Calculated properties

| compound | case | method | remark | shortest Cl-Zr bond length between adsorbate and surface [Å] | shortest H···Cl hydrogen-bond distance (surface O-H donor) [Å] | largest change in Si-Cl bond length on adsorption [Å] | largest change in Si-C bond length on adsorption [Å] |
|---|---|---|---|---|---|---|---|
| SiMe3Cl adsorbed on hydroxylated monoclinic ZrO2(-111), with 2.3 terminal OH, 2.3 bridging OH and 2.3 H2O per nm² | adsorbed as the whole molecule, 0.75 per square nanometre | r2SCAN+rVV10 | at best metastable, as a reacted form is lower in r2SCAN+rVV10 | 3.06 | 2.57 | 0.043 | -0.012 |